First-principles data

TiPBr (space group P-6m2), -1.5% biaxial strain in the (0001) plane | vdW-DF2 | elastic strain energy: 4.813 meV per atom | mean biaxial stress (tension positive): -2.065 GPa
Pb2HfTiO6 (space group Fm-3m), +2.25% biaxial strain in the (001) plane, other dimensions held | r²SCAN | elastic strain energy: 16.77 meV per atom | mean biaxial stress (tension positive): 8.989 GPa
Al4PAs3 (space group Pmm2), +3% biaxial strain in the (001) plane | CHGNet 0.3.0 (machine-learned potential) | elastic strain energy: 4.122 meV per atom | mean biaxial stress (tension positive): 0.993 GPa
FeSi-type manganese monosilicide, +0.5% biaxial strain in the (001) plane | PET-OMat-S (machine-learned potential) | elastic strain energy: 0.640 meV per atom | mean biaxial stress (tension positive): 1.748 GPa
Lu2Si2O7 (space group Fd-3m), -1% uniaxial strain along [110] | MACE-MPA-0 (machine-learned potential) | elastic strain energy: 0.912 meV per atom | stress along the uniaxial loading direction (positive for tension): -3.001 GPa
Zn4Ta2O9 (space group P-3c1), +2% biaxial strain in the (10-10) plane | SevenNet-l3i5+D3(BJ) (machine-learned potential) | elastic strain energy: 5.894 meV per atom | mean biaxial stress (tension positive): 4.188 GPa
Hf4AlN3 (space group P63/mmc), +1% biaxial strain in the (0001) plane | PET-OMAD-S (machine-learned potential) | elastic strain energy: 2.711 meV per atom | mean biaxial stress (tension positive): 3.203 GPa
Ti3VSi4 (space group Pmmm), +3% biaxial strain in the (010) plane, other dimensions held | MACE-MPA-0 (machine-learned potential) | elastic strain energy: 29.43 meV per atom | mean biaxial stress (tension positive): 9.924 GPa
GaAl3O6 (space group R3), -3% uniaxial strain along [0001] | AM05 (remark: doubtful: it includes the strain energy of another functional's geometry) | elastic strain energy: 3.254 meV per atom
WMoS2Se2 (space group P-6m2), +0.5% uniaxial strain along [1-100] | r²SCAN+D3(BJ) | elastic strain energy: 0.279 meV per atom | stress along the uniaxial loading direction (positive for tension): 1.022 GPa
In3GaN4 (space group Cm), -1.2% biaxial strain in the (100) plane | SevenNet-l3i5+D3(BJ) (machine-learned potential) | elastic strain energy: 3.595 meV per atom | mean biaxial stress (tension positive): -3.338 GPa
HfGe2Si3N8 (space group C2), -1% biaxial strain in the (001) plane | GGA-PBEsol | elastic strain energy: 2.731 meV per atom | mean biaxial stress (tension positive): -3.954 GPa
titanium dioxide (anatase), -2.25% uniaxial strain along [001] | r²SCAN | elastic strain energy: 2.632 meV per atom | stress along the uniaxial loading direction (positive for tension): -2.779 GPa
PbSn4S5 (space group I4/mmm), +2% uniaxial strain along [110] | GGA-PBEsol | elastic strain energy: 4.058 meV per atom | stress along the uniaxial loading direction (positive for tension): 2.658 GPa
MgZn4O5 (space group Cm), +2% biaxial strain in the (100) plane | SevenNet-l3i5 (machine-learned potential) | elastic strain energy: 5.511 meV per atom | mean biaxial stress (tension positive): 3.573 GPa
zinc telluride (ZnTe), +2% biaxial strain in the (001) plane | r²SCAN | elastic strain energy: 4.635 meV per atom | mean biaxial stress (tension positive): 1.248 GPa